Calculated properties

BN (F-43m), vacancy of B, charge -2, spin 1/2, about C3v symmetry, nucleus: B with 4 N at 1.52 to 1.59 Å, 1.52 Å from the atom with the most spin, mean of 3 alike by r2SCAN on HSE06 geometries -> ¹¹B quadrupolar coupling constant CQ 0.57 MHz, site spin magnetisation (Voronoi-cell integration) -0.009 electrons
RuO₄ adsorption complex on an isolated two-dimensional MoS₂ single layer, intact molecule, surface coverage 0.72 nm^-2 by RPA@PBEsol//r2SCAN+rVV10 (remark: not checked against measurements) -> binding energy to the surface (negative if bound) -0.29 eV
amorphous Al₂O₃ with 7.2 OH groups/nm², Al atom (bonded to O and 2 C, and to O of the surface) of intact adsorbed AlMe2(OiPr), adsorbed at an areal density of 0.90/nm² by r2SCAN ΔSCF on r2SCAN+rVV10 geometries (remark: its lab check passed, but had no case like this; one small patch, and a learned potential made the glass; the surface is metastable, as it has a lower form; its calibration, in a metal, may not carry over; a bond of the surface opens) -> Al 2p3/2 binding energy (referenced to the vacuum level of the adsorbate-free surface, calibrated to one measured line) 78.61 eV
a-InGaZnO₄, O atom (bonded to 2 Ga and 1 Zn; 3.04 Å from the defect) at interstitial H (charge -1; as H on metal; nearest metals Zn at 1.7 Å, Zn at 1.7 Å, In at 2.6 Å, Ga at 3.3 Å and Zn at 3.3 Å) by HSE06 on r2SCAN geometries (remark: such values missed their lab check; a learned potential made the glass; usually not the lowest form at this charge) -> nuclear quadrupole coupling constant C_Q of ¹⁷O 5.62 MHz
amorphous Al2O3 on amorphous InGaZn4O7, Al atom (bonded to 5 O at 1.79 to 2.07 Å; 2.0 Å from the defect's centre; 1.8 Å into the amorphous Al2O3 from the interface) at an O vacancy with added 2 H (charge +4; 0.1 Å into the amorphous InGaZn4O7 from the interface) in a stack by PBEsol ΔSCF on HSE06 geometries (remark: atoms' shifts narrowly missed their lab check; one small model of the interface; includes a wider rearrangement of the stack; the passivant doesn't stay bonded at the defect; the frozen core made Al's shifts 12% off in test molecules) -> Al 2p core-level shift with respect to the mean binding energy in the interior of a-Al₂O₃ without the defect 1.76 eV, Al 2p core-level shift in the initial-state approximation, relative to the average for atoms inside the amorphous Al₂O₃ in the absence of the defect 1.95 eV, screening contribution to the Al 2p binding-energy shift with respect to the average inside the a-Al₂O₃ without the defect -0.19 eV
YCoC2 (Amm2), r2SCAN structure, axes a < b < c by DFT (PBEsol) -> mean Fermi velocity vF 2.59 ×10⁵ m/s
Si(100)-(2×1):H with H–Si–Si–H dimers, C atom (in C7H10Ru; bonded to H, 2 C and Ru; one of 4 alike) of the adsorbed product of the step Si-H* + Ru(EtCp)(dmpd) → Si-Ru(EtCp)* + Hdmpd (dmpd = 2,4-dimethylpentadienyl), adsorbed at an areal density of 0.85/nm² by r2SCAN on r2SCAN+rVV10 geometries (remark: the product may have lower forms) -> ground-state Bader charge of C -0.09 e, final-state Bader charge of C, including the core-hole charge -1.20 e, increase in the adsorbate's Bader electron population with the core hole (an overestimate of the charge transfer) 0.43, peak-to-peak variation of the initial-state carbon 1s shift among like atoms 0.10 eV
bixbyite In₂O₃ (Ia3̄, no. 206), carbon atom occupying an oxygen lattice site, 1×10²⁰ cm⁻³ defects in the +4 charge state, C displaced on relaxation into an interstitial–vacancy-like pair, without phonon–carrier scattering by HSE06 (partly with r2SCAN force constants) + T-matrix and Boltzmann transport (remark: the same calculation in r2SCAN missed its lab check on dopants that give free carriers; the defect's scattering is probably a little low; the change in the bonds probably reaches beyond the atoms calculated; rough, as an atom is too loosely held to be harmonic) -> lattice thermal conductivity at 300 K with defect scattering from force-constant changes only 8.60 W/(m·K)